Computed values

α-quartz silicon dioxide, Sn–Ge defect pair (Sn_Si–Ge_Si), charge 0, atom: Sn with 4 O at 1.91 to 1.92 Å, part of the defect
functional: PBEsol ΔSCF on r2SCAN geometries
remark: such values missed their lab check, which had only other elements
core-level Sn 3d binding-energy shift (relative to Sn on Si's site at charge 0): -0.05 eV

rutile stannic oxide (No. 136), vacancy–F defect pair (v_Sn–F_O), charge -3, atom: Sn with 5 O at 1.93 to 2.11 Å and 1 F at 2.08 Å, 2.1 Å from the defect
functional: r2SCAN ΔSCF
remark: such values missed their lab check, which had only other elements
core-level Sn 3d binding-energy shift (relative to the perfect crystal): -0.98 eV
initial-state part of the Sn 3d shift (relative to the perfect crystal): -1.03 eV
final-state (screening) part of the Sn 3d shift (relative to the perfect crystal): 0.05 eV

InGaZnO4 (P2/m), Al on Ga's site next to Sn on Ga's site, Ga and Zn ordered in rows, charge +1, atom: Sn with 5 O at 1.98 to 2.12 Å, part of the defect
functional: PBEsol ΔSCF on r2SCAN geometries
remark: such values missed their lab check, which had only other elements
core-level Sn 3d binding-energy shift (relative to Sn on Ga's site at charge +1): 0.02 eV